First-principles data

## W3HfS8 [#187]
PBE results
density of states within about 0.4 eV of the Fermi energy: 0.099 states/eV per atom

## Ga7Sb6As [#160]
PBE results
density of states within about 0.4 eV of the Fermi energy: 0.050 states/eV per atom

## Mo9PtNiCu [#99]
PBE results
density of states within about 0.4 eV of the Fermi energy: 0.756 states/eV per atom

## VW2MoSi8 [#10], ε_biax = +1% in the (010) plane
r²SCAN results
density of states within about 0.4 eV of the Fermi energy: 0.241 states/eV per atom
elastic strain energy: 4.598 meV/atom
avg. in-plane stress (+ = tension): 5.455 GPa

## HfZr2TaTe8 [#10]
PBE+D3(BJ) results
density of states within about 0.4 eV of the Fermi energy: 0.426 states/eV per atom

## ZrTi3Si8 [#21]
LAK results
density of states within about 0.4 eV of the Fermi energy: 0.318 states/eV per atom

## HfZr2Nb2O10 [#166], biaxially strained by +2% in the (0001) plane, cell otherwise fixed
PBE results
remark: doubtful
density of states within about 0.4 eV of the Fermi energy: 0.527 states/eV per atom

## Fe3IrPt3Ni5 [#47]
LDA results
density of states within about 0.4 eV of the Fermi energy: 1.075 states/eV per atom
spin polarisation in the vicinity of the Fermi level: -37.19 %
max. atomic spin moment m_s: 2.909 μB

## NbMoPt4Si6 [#6]
PBEsol results
density of states within about 0.4 eV of the Fermi energy: 0.220 states/eV per atom

## In3SbBi2 [#25]
LAK results
remark: doubtful
density of states within about 0.4 eV of the Fermi energy: 0.223 states/eV per atom

## W3NbSe3Te5 [Pm]
r2SCAN+rVV10 results
density of states within about 0.4 eV of the Fermi energy: 0.301 states/eV per atom

## Pt3CoSi4 [#11], ε_biax = +3% in the (010) plane
LDA results
density of states within about 0.4 eV of the Fermi energy: 0.275 states/eV per atom
elastic strain energy: 18.61 meV/atom
avg. in-plane stress (+ = tension): 6.556 GPa

## Cr3SnO [P-4m2]
r²SCAN results
density of states within about 0.4 eV of the Fermi energy: 0.550 states/eV per atom
max. atomic spin moment m_s: 3.434 μB

## Co3Ir2Si10 [#166], ε_biax = -0.8% in the (010) plane
PBE results
density of states within about 0.4 eV of the Fermi energy: 0.335 states/eV per atom

## MnAu [#221], in the MnZn lattice
AM05 results
density of states within about 0.4 eV of the Fermi energy: 0.621 states/eV per atom
max. atomic spin moment m_s: 3.185 μB
experiment: unstrained MnAu (distorted CsCl type, P4/mmm): ordered moment = 3.5 μB (for Mn)

## Fe8Co5Pd3 [Cmm2]
PBE results
density of states within about 0.4 eV of the Fermi energy: 0.825 states/eV per atom
spin polarisation in the vicinity of the Fermi level: -61.52 %
max. atomic spin moment m_s: 2.872 μB

## Co4N [#221], nonmagnetic calculation
LDA results
density of states within about 0.4 eV of the Fermi energy: 2.203 states/eV per atom

## Nb3ReS4Se4 [P3m1], at 4 GPa
PBEsol results
density of states within about 0.4 eV of the Fermi energy: 0.685 states/eV per atom

## SnPbSi [#156]
PBE results
density of states within about 0.4 eV of the Fermi energy: 0.445 states/eV per atom

## Co3NiSi8 [Cmmm]
r²SCAN results
density of states within about 0.4 eV of the Fermi energy: 0.249 states/eV per atom

## Sn5Si7 [#8], ε_biax = -1% in the (001) plane
r2SCAN+SOC results
density of states within about 0.4 eV of the Fermi energy: 0.067 states/eV per atom

## Ru4IrCu3Al6 [Amm2], +1.5% biaxial strain in the (001) plane
r²SCAN results
density of states within about 0.4 eV of the Fermi energy: 0.468 states/eV per atom
elastic strain energy: 6.671 meV/atom
avg. in-plane stress (+ = tension): 5.309 GPa

## Mo2Nb4C3N3 [#156]
LDA results
density of states within about 0.4 eV of the Fermi energy: 0.325 states/eV per atom

## CoNi2B3 [#38], ε_biax = +3% in the (001) plane
PBE results
density of states within about 0.4 eV of the Fermi energy: 0.425 states/eV per atom
elastic strain energy: 18.84 meV/atom
avg. in-plane stress (+ = tension): 12.07 GPa